First-principles data

- ScBi2InO6 (R3): GGA-PBEsol mean electronic relative permittivity 6.077, long-wavelength refractive index (mean over directions) 2.465, birefringence (extraordinary less ordinary index) -0.096
- tetragonal ordered NaAgCl1.5Br0.5 (P4/mmm): r²SCAN+D3(BJ)-ATM mean electronic relative permittivity 3.589, long-wavelength refractive index (mean over directions) 1.894
- tetragonal ordered Cs0.5Rb1.5N3I (P4): GGA-PBEsol mean electronic relative permittivity 2.997, long-wavelength refractive index (mean over directions) 1.731, birefringence (extraordinary less ordinary index) -0.131
- hexagonal ZnS: GGA-PBEsol mean electronic relative permittivity 6.029, long-wavelength refractive index (mean over directions) 2.455, birefringence (extraordinary less ordinary index) 0.026 [experiment: ZnS (phase not stated): refractive index = 2.356 (Ag-activated); ZnS (wurtzite, P63mc): size of the birefringence = 0.004 (single crystal, at 1400 nm); ZnS (zincblende, F-43m): electronic permittivity = 5.15]
- Rb2PdF2Br2 (Pmm2): r²SCAN+D3(BJ) mean electronic relative permittivity 2.797, long-wavelength refractive index (mean over directions) 1.672
- Ca3SrNb2O9 (P-3m1): r²SCAN mean electronic relative permittivity 3.686, long-wavelength refractive index (mean over directions) 1.920, birefringence (extraordinary less ordinary index) -0.156
- rhombohedral ZnSe (R3m): N12 mean electronic relative permittivity 6.861, long-wavelength refractive index (mean over directions) 2.619 [experiment: ZnSe (F-43m): electronic permittivity = 5.7, refractive index = 2.44 (at 2300 nm)]
- orthorhombic AgAlSTe (I2_12_12_1): GGA-PBEsol (remark: doubtful) mean electronic relative permittivity 7.741, long-wavelength refractive index (mean over directions) 2.782